{"compound": "clean W(100) surface", "system": "one impact of a neutral 8 eV He atom, incident at 90° to the surface plane, undeflected path 1.27 and 1.01 Å from W atoms at the top and 1.5 Å below it, respectively, target temperature 0 K, depth increasing inward from the highest host atom", "method": "r2SCAN molecular dynamics", "remark": "one trajectory, not a mean", "depth of the projectile (at 0.7 fs) [Å]": -3.27, "depth of the projectile (at 4 fs) [Å]": -2.62, "depth of the projectile (at 7.4 fs) [Å]": -1.97, "depth of the projectile (at 10.8 fs) [Å]": -1.32, "depth of the projectile (at 14.7 fs) [Å]": -0.69, "depth of the projectile (at 15.6 fs) [Å]": -0.57}
{"compound": "amorphous Si₃N₄ with NH₂ and NH (rearranged configuration)", "system": "one impact of a neutral 15 eV Ar atom, normal incidence, impact parameters 1.12 Å to N (4.2 Å deep) and 0.41 Å to Si (5.2 Å deep), slab at 0 K, depth measured from the topmost host atom, positive inward", "method": "r2SCAN molecular dynamics", "remark": "one trajectory, not a mean; a learned potential made the glass", "depth of the projectile (at 1.3 fs) [Å]": -1.07, "depth of the projectile (at 8.8 fs) [Å]": -0.43, "depth of the projectile (at 16.3 fs) [Å]": 0.20, "depth of the projectile (at 23.8 fs) [Å]": 0.83, "depth of the projectile (at 31.3 fs) [Å]": 1.46, "depth of the projectile (at 38.8 fs) [Å]": 2.07}
{"compound": "clean Cu(111) surface", "system": "one impact of a neutral 25 eV Ar atom, projectile launched perpendicular to the surface, aimed to miss one top-layer copper atom by 1.39 Å and another by 1.43 Å, 0 K target, depths taken from the highest host atom, negative above it", "method": "r2SCAN molecular dynamics", "remark": "one trajectory, not a mean", "depth of the projectile (at 36.6 fs) [Å]": -0.42, "depth of the projectile (at 78.4 fs) [Å]": -0.32, "depth of the projectile (at 111.6 fs) [Å]": -0.93, "depth of the projectile (at 140.1 fs) [Å]": -1.60, "depth of the projectile (at 168.5 fs) [Å]": -2.31, "depth of the projectile (at 192.2 fs) [Å]": -2.91}
{"compound": "bare Pt(111)", "system": "one impact of a neutral 14.3 eV Xe atom, incident at 45° from the normal, on a line that passes 1.31 Å from Pt at the top and 1.61 Å from Pt at the top, slab at 0 K, depths below the host's highest atom, negative above it", "method": "r2SCAN molecular dynamics", "remark": "one trajectory, not a mean", "depth of the projectile (at 90.4 fs) [Å]": -1.59, "depth of the projectile (at 94.1 fs) [Å]": -1.55, "depth of the projectile (at 131.2 fs) [Å]": -1.81, "depth of the projectile (at 188.6 fs) [Å]": -2.89, "depth of the projectile (at 245.5 fs) [Å]": -4.03, "depth of the projectile (at 283.6 fs) [Å]": -4.78}